formula, symmetry, case, functional, remark, isotropic hyperfine coupling constant a_iso for ¹¹⁵In [MHz], ¹¹⁵In anisotropic HF coupling A_aniso (A∥ = A_iso + 2A_aniso) [MHz]
bixbyite In2O3, Ia-3, "N on O's site next to Si on In's site, charge +3, spin 1/2, on the In site with 6 O at a mean 2.19 Å, about C1 symmetry, nucleus: In with 6 O at 2.12 to 2.31 Å, 3.21 Å from the atom with the most spin", r²SCAN on HSE06 geometries, the isotropic part lacks core polarization, 89.5, 6.64
InGaZnO4, P2/m, "Hf on In's site next to a vacancy of In, Ga and Zn ordered in rows, charge -1, spin 1/2, on the In site with 6 O at a mean 2.19 Å and the In site with 6 O at a mean 2.19 Å, about C1 symmetry, nucleus: In with 6 O at 2.14 to 2.22 Å, 5.07 Å from the atom with the most spin", r²SCAN on HSE06 geometries, the isotropic part lacks core polarization, -6.13, 0.26
cubic indium phosphide, F-43m, "phosphorus-site vacancy (V_P), charge +2, spin 1/2, about C3v symmetry, nucleus: In with 4 P at 2.55 to 2.59 Å, 3.98 Å from the atom with the most spin, mean of 6 alike", r²SCAN on HSE06 geometries, this charge is never the stable one; the isotropic part lacks core polarization; in a test radical the isotropic part was over 25% off the all-electron value, 30.0, 2.22